Simulation summary

| Formula | Space group | System | Method | Remark | Result |
|---|---|---|---|---|---|
| Ta<sub>2</sub>Nb<sub>2</sub>V<sub>2</sub>C<sub>5</sub>N | Pm | - | GGA-PBEsol | - | density of states within about 0.4 eV of the Fermi energy 0.472 states/eV per atom; energy of mixing ΔE<sub>mix</sub> (reference states: TaNbVN<sub>3</sub> and TaNbVC<sub>3</sub>, both in space group P-6) 0.210 meV/atom |
| Ru2B3 | P63/mmc | neutral Ru-on-B antisite (6-fold site), 40-atom cell | LDA | - | density of states within about 0.4 eV of the Fermi energy 0.365 states/eV per atom |
| Mn<sub>3</sub>Sn | P6<sub>3</sub>/mmc | Sb atom occupying a Sn lattice site (Sb<sub>Sn</sub>), 1/6 substitution | GGA-PBE | - | density of states within about 0.4 eV of the Fermi energy 0.983 states/eV per atom; spin polarisation of the electronic states near the Fermi level 23.72 %; total spin moment per cell 29.87 μB; largest local magnetic moment (spin contribution) 1.679 μB |
| C49 TiSi<sub>2</sub> | - | neutral Si vacancy (V<sub>Si</sub>) (8-fold site), 30-atom simulation cell | LAK | - | density of states within about 0.4 eV of the Fermi energy 0.297 states/eV per atom |
| ordered Sn<sub>0.25</sub>Ge<sub>0.75</sub> | R3m | neutral Sn vacancy (V<sub>Sn</sub>), 28-atom simulation cell | GGA-PBEsol | - | density of states within about 0.4 eV of the Fermi energy 0.263 states/eV per atom |
| Zr<sub>3</sub>N<sub>2</sub> | R-3c | - | GGA-PBE | - | density of states within about 0.4 eV of the Fermi energy 0.465 states/eV per atom |
| ScHf<sub>2</sub>Nb | Pmm2 | Na atom occupying a Hf lattice site (Na<sub>Hf</sub>) (next to 6 Hf, 2 Nb and 4 Sc), doped with 12.5% sodium | GGA-PBE | - | density of states within about 0.4 eV of the Fermi energy 1.051 states/eV per atom |
| ordered Ta<sub>5</sub>Ge<sub>1.5</sub>Si<sub>1.5</sub> | Fmm2 | - | GGA-PBE | - | density of states within about 0.4 eV of the Fermi energy 0.373 states/eV per atom |
| Li2AuAlAs2 | R3m, No. 160 | neutral Au antisite on the Al site, 24-site supercell | r²SCAN | - | density of states within about 0.4 eV of the Fermi energy 0.172 states/eV per atom |
| Co<sub>3</sub>Ni<sub>2</sub>Si<sub>10</sub> | R-3m | Au atom occupying a Ni lattice site (Au<sub>Ni</sub>), doped with 25% gold | r²SCAN | - | density of states within about 0.4 eV of the Fermi energy 0.235 states/eV per atom |
| Heusler TiRu<sub>2</sub>Al | Fm-3m | vanadium atom occupying a Ti lattice site, 1/8 substitution | vdW-DF-cx | doubtful | density of states within about 0.4 eV of the Fermi energy 0.671 states/eV per atom |
| In3Al2GaAs3Sb3 | Cm | Ge substituting for In (site 2 of 2), 11.1% Ge | GGA-PBE | - | density of states within about 0.4 eV of the Fermi energy 0.125 states/eV per atom |
| LiMg<sub>7</sub> | P-6m2 | - | LAK | - | density of states within about 0.4 eV of the Fermi energy 0.337 states/eV per atom |
| FePtPdNi | Pmmm | Al substituting for Pt, 12.5% Al | vdW-DF | - | density of states within about 0.4 eV of the Fermi energy 0.911 states/eV per atom; spin polarisation of the electronic states near the Fermi level -57.89 %; total spin moment per cell 34.39 μB; largest local magnetic moment (spin contribution) 3.127 μB |
| WNbSe<sub>2</sub>Te<sub>2</sub> | P3m1 | neutral W on the Nb site (W<sub>Nb</sub>), 24-atom simulation cell | optB88-vdW | doubtful | density of states within about 0.4 eV of the Fermi energy 0.348 states/eV per atom |
| RhCuAl<sub>4</sub> | I422 | - | TPSS | - | density of states within about 0.4 eV of the Fermi energy 0.401 states/eV per atom |
| PtCo2Si6 | Immm | - | GGA-PBE | - | density of states within about 0.4 eV of the Fermi energy 0.273 states/eV per atom |
| TaNbN2 | Pmm2 | - | GGA-PBEsol | - | density of states within about 0.4 eV of the Fermi energy 0.093 states/eV per atom; shear modulus (VRH average) 243.1 GPa; E<sub>VRH</sub> 592.6 GPa; Poisson's ratio (Voigt–Reuss–Hill average) 0.219 |
| Si<sub>6</sub>C<sub>5</sub>Ge | Pmm2 | - | TPSS | - | density of states within about 0.4 eV of the Fermi energy 0.081 states/eV per atom |
| NbPBr | P-6m2 | neutral P on the Nb site (P<sub>Nb</sub>) (next to 6 P), -0.75% biaxial strain in the (0001) plane, 24-atom supercell | LDA | - | density of states within about 0.4 eV of the Fermi energy 0.526 states/eV per atom |
| Au<sub>4</sub>Al<sub>5</sub>Zn<sub>3</sub> | P-42m | neutral interstitial O (O<sub>i</sub>), 24-atom simulation cell | GGA-PBE | - | density of states within about 0.4 eV of the Fermi energy 0.324 states/eV per atom |
| LiRuZn<sub>2</sub> | Fm-3m | neutral Zn vacancy (V<sub>Zn</sub>), 32-atom simulation cell | GGA-PBE | - | density of states within about 0.4 eV of the Fermi energy 0.601 states/eV per atom |
| Hf<sub>4</sub>Ni<sub>7</sub>Ge<sub>6</sub> | Im-3m | Pd atom occupying a Ni lattice site (Pd<sub>Ni</sub>) (6-fold site), doped with 14.3% palladium | LDA (VWN) | - | density of states within about 0.4 eV of the Fermi energy 0.719 states/eV per atom |
| Ti<sub>3</sub>Mo<sub>3</sub>C<sub>2</sub>P<sub>4</sub> | P-3m1 | neutral P on the C site (P<sub>C</sub>), 48-atom simulation cell | GGA-PBEsol | - | density of states within about 0.4 eV of the Fermi energy 0.426 states/eV per atom |